Calculated properties

r2SCAN meta-GGA run on Ca₄Pb₃Tl [P4/mmm, No. 123] finished: computed energy gap including spin-orbit interaction = 0.00 eV
r2SCAN meta-GGA run on Fe₂ScTa [Fm-3m, No. 225] finished: computed energy gap including spin-orbit interaction = 0.00 eV
HSE06 hybrid DFT run on Ag₃BiPd₄ [I4/mmm, No. 139] finished: computed energy gap including spin-orbit interaction = 0.00 eV
HSE06 hybrid DFT run on Nb2MoTe6 [C2/m] finished: computed energy gap including spin-orbit interaction = 0.00 eV
r2SCAN meta-GGA run on Zr4C2BiP [P-6m2] finished: computed energy gap including spin-orbit interaction = 0.00 eV
r2SCAN meta-GGA run on FeRhPd2Pt2 [Pmc21] finished: computed energy gap including spin-orbit interaction = 0.00 eV
r2SCAN meta-GGA run on La3Mg3AuIn2 [P-62m] finished: computed energy gap including spin-orbit interaction = 0.00 eV
r2SCAN+rVV10 run on NbNi₂SeTe [Pnma, No. 62] finished: computed energy gap including spin-orbit interaction = 0.00 eV
r2SCAN meta-GGA run on Pd₃PtSb [C2/m, No. 12] finished: computed energy gap including spin-orbit interaction = 0.00 eV
r2SCAN meta-GGA run on Ag₂AuCa₃ [P4/mmm, No. 123] finished: computed energy gap including spin-orbit interaction = 0.00 eV
r2SCAN meta-GGA run on Au₃BaCa₂ [Cmmm, No. 65] finished: computed energy gap including spin-orbit interaction = 0.00 eV
r2SCAN meta-GGA run on La2Ni3AgSb4 [P-4m2] finished: computed energy gap including spin-orbit interaction = 0.00 eV
r2SCAN meta-GGA run on Cu₂Ga₂HfNi₂Ti [P-4m2, No. 115] finished: computed energy gap including spin-orbit interaction = 0.00 eV
r2SCAN meta-GGA run on Ir₂MgTa [Pmmm, No. 47] finished: computed energy gap including spin-orbit interaction = 0.00 eV
r2SCAN meta-GGA run on Co₂FeSn₃ [Pmma, No. 51] finished: computed energy gap including spin-orbit interaction = 0.00 eV
HSE06 hybrid DFT run on AuPSn₂ [R3m, No. 160] finished: computed energy gap including spin-orbit interaction = 0.00 eV